DFT results

crystal  space group  system  theory  remark  result
HfSi$_2$  C2/c  Ni incorporated on the Si sublattice (next to 6 Hf and 2 Si), 1 in 20  OFR2  doubtful: it includes the strain energy of another functional's geometry  substitution energy -0.25 eV
NbPd$_7$ (100) surface  I4/mmm  9.8 Å film  DFT-PBEsol  -  density of states within about 0.2 eV of the Fermi level 0.693 states/eV per atom
K$_2$Fe$_2$AlGaH$_{12}$  C2  -  DFT-PBEsol  -  volume 10.3 Å³/atom
In$_4$P$_2$AsSb  Pmm2  Bi incorporated on the P sublattice (site 3 of 3), 1 in 8  DFT-r2SCAN  -  substitution energy 0.68 eV
MnAlSi  I4mm  -  vdW-DF-C09  doubtful: it includes the strain energy of another functional's geometry  formation energy -0.43 eV/atom
Zr$_2$ZnGa$_3$  R-3m  -  DFT-r2SCAN  -  lattice constant a 5.257 Å; lattice constant c 12.64 Å
TiPt$_2$Cu (100) surface  I4/mmm  3.9 Å film  DFT-r2SCAN  -  work function 5.04 eV
SrLaFeSnO6  Pc  Zn substituting for Fe, 1 in 4  DFT-r2SCAN  not the ground state  lattice constant a 5.645 Å; lattice constant b 5.675 Å; lattice constant c 9.753 Å; mean distance from the doped site to its 6 nearest neighbours 2.080 Å; change in volume per atom -0.277 %
Cd$_3$SnTe$_4$  I-42m  neutral Cd antisite on the Sn site, 32-atom cell  DFT-r2SCAN  -  mean outward shift of the defect site's first shell of neighbours -0.200 Å; largest shift of a host atom 0.205 Å
In$_2$Al$_4$AsSb$_5$  P1  neutral Al-site vacancy (site 4 of 4), 24-atom cell, from the pure elements  PBEsol+D3  doubtful: it includes the strain energy of another functional's geometry  formation energy 2.37 eV
MgSc$_2$O  R3m  -  optB86b-vdW  -  density of states within about 0.2 eV of the Fermi level 0.789 states/eV per atom; mean Fermi velocity 2.615 10⁵ m/s
Y$_2$Cu$_3$Si  Pmm2  In incorporated on the Si sublattice, 1 in 4  PET-MAD-S 1.6 (machine-learned potential)  -  substitution energy 0.84 eV
Cr$_6$AlP  Pm-3  Cl incorporated on the P sublattice, 1 in 4  DFT-r2SCAN  -  substitution energy 5.09 eV
Pt$_2$Al  Pnma  Cd incorporated on the Al sublattice, 1 in 8  DFT-r2SCAN  -  lattice constant a 5.446 Å; lattice constant b 4.086 Å; lattice constant c 8.011 Å; mean distance from the doped site to its 10 nearest neighbours 2.774 Å; change in volume per atom 1.805 %
Pt$_3$Zn$_2$  -  (0001) slab, about 11 Å thick ({111} on the underlying cubic axes), with Rh for the outermost Pt  DFT-PBEsol  -  density of states within about 0.2 eV of the Fermi level 0.925 states/eV per atom
La$_3$N$_2$S (11-20) surface  P-3m1  9.5 Å film  optB88-vdW  -  work function 2.43 eV
MnPdNiGa (100) surface  I-4m2  7.6 Å film  r2SCAN+rVV10  -  work function 4.51 eV
ZrNbCGe  P-3m1  -  DFT-r2SCAN  -  density of states within about 0.2 eV of the Fermi level 0.369 states/eV per atom
Al$_4$B$_3$P$_3$As$_4$  R3m  neutral P-site vacancy (site 1 of 3), 56-atom cell, from the pure elements  BEEF-vdW  doubtful: it includes the strain energy of another functional's geometry  formation energy 3.44 eV
Yb$_2$CoNi$_3$Si$_4$  C222  -  r2SCAN+SOC  4f moments left out  magnetic moment 0.10 μB/atom
BaAs  P-62m  -  PET-OMat-S (machine-learned potential)  -  shear modulus (Hill average) 15.57 GPa; Young's modulus (Hill average) 39.98 GPa; elastic constant C11 50.26 GPa; elastic constant C12 24.34 GPa; elastic constant C13 19.51 GPa; elastic constant C33 50.58 GPa
Al$_2$Te$_2$ClI  P1  -  evGW0@r2SCAN  -  calculated band gap 3.69 eV
Hf$_4$FeSi  P4/mcc  -  DFT (LDA)  -  density of states within about 0.4 eV of the Fermi level 1.030 states/eV per atom
AlAsSiS  P3m1  -  PET-MAD-S 1.6+D3(BJ) (machine-learned potential)  -  bulk modulus 38 GPa